Computed values

Calculations on AlGd2Rh3 (R-3m, No. 166) with HSE06 yield a net magnetic moment of 2.37 μB/atom.